Computed values

[PBEsol ΔSCF on r2SCAN+rVV10 geometries] bare GaN(10-10), C atom (bonded to H, 2 C and Co; one of 5 alike) of intact adsorbed CoCp(CO)2, coverage 1.01 per nm² (remark: its lab check passed, but had no case like this): core-level C 1s binding energy (from the vacuum level of the adsorbate-free surface, calibrated to one measured line) = 290.19 eV
[rev-vdW-DF2] reaction Hf(cyclo[C(CH2)CHCHCHCH])(CH3O)(MeCp)(CH3)* → Hf(CH3O)(MeCp)(CH3)* + cyclo[C(CH2)CHCHCHCH]* on Hf/N-terminated HfN(100) (remark: this method puts whole depositions too far uphill; an adsorbate's ring lies on the surface, and has nearly left its metal): reaction energy (each species adsorbed separately) = -0.11 eV
[r2SCAN+rVV10//rev-vdW-DF2] CH3NCH2 adsorbed on Si-terminated Mo3Si(110) precovered with 17.7 Si per nm², 1.35 nm² cell (remark: the same calculation in rev-vdW-DF2 missed its lab check on clean surfaces; the search may have missed a lower arrangement of the layer): adsorption energy (negative if bound) = -2.39 eV, change in adsorption energy from the clean surface (positive if weaker) = -0.65 eV
[r2SCAN+rVV10] shorted capacitor with tetragonal (P42/nmc) ZrO2(100) meeting the terminal Ta plane of TaN(111) at both interfaces, 8 cation planes thick, clamped to the polar phase's lattice, pseudocubic indices, fourfold axis in the plane along the polar phase's long axis, rock-salt TaN strained to fit the film, abrupt single-domain model (remark: not checked against measurements; an electrode reconstructed; an electrode reconstructed in the reference capacitor): energy relative to the same capacitor with a polar film = 0 meV per formula unit, part of the energy relative to the polar capacitor that comes from the two interfaces and the field = -0.32 J/m²
[HSE06] ZrSiO4 in I41/amd, F on O's site next to interstitial H, charge +1, spin 1/2, about C1 symmetry, nucleus: H with 1 O at 0.99 Å, part of the defect, 2.83 Å from the atom with the most spin (remark: this charge is never the stable one): isotropic ¹H hyperfine coupling a = 5.64 MHz, axial ¹H hyperfine coupling b (A∥ = a + 2b) = 2.94 MHz, net spin on the atom (in its Voronoi cell) = 0.005 electrons, net s spin on the atom (in its PAW sphere) = 0.001 electrons
[r2SCAN] monoclinic ZrO2, complex of a fluorine substitutional on oxygen and a lanthanum substitutional on zirconium (F_O–La_Zr), charge 0, on the O site with 3 Zr at 2.05 to 2.16 Å (remark: such values missed their lab check, which had only other elements): initial-state Zr 3d binding-energy shift from the perfect crystal (one atom 2.7 Å from the defect's centre) = 0.08 eV, initial-state Zr 3d binding-energy shift from the perfect crystal (one atom 2.8 Å from the defect's centre) = 0.27 eV, initial-state Zr 3d binding-energy shift from the perfect crystal (one atom 3.7 Å from the defect's centre) = -0.17 eV
[G0W0@ωB97X-D3(BJ)//ωB97X-D3(BJ)] gaseous As(SiMe3)Cl2, name: dichloro(trimethylsilyl)arsine (remark: not checked against measurements): binding energy of occupied level 13 (counted from the highest, with levels of like energy grouped) = 22.4 eV, binding energy of occupied level 14 (counted from the highest, with levels of like energy grouped) = 23.4 eV, binding energy of occupied level 15 (counted from the highest, with levels of like energy grouped) = 24.6 eV, binding energy of occupied level 16 (counted from the highest, with levels of like energy grouped) = 25.6 eV
[r2SCAN] monoclinic ZnGaInO4 in P2/m, complex of zinc on the gallium site and a gallium vacancy (Zn_Ga–V_Ga), with its cations ordered, net spin 0 μB at charge -2 and 1 μB at charge -3, in a metastable form at charge -2 (remark: one charge is never the lowest (negative U); may be a broken-symmetry spin state; the pair isn't bound at some charges; such energies were too low in their lab check): vertical emission energy if radiative (electron capture at charge -2) = 0.45 eV, vertical photoionization energy (electron release from charge -3) = 1.29 eV, vertical emission energy if radiative (hole capture at charge -3) = 0.50 eV, vertical photoionization energy (hole release from charge -2) = 1.34 eV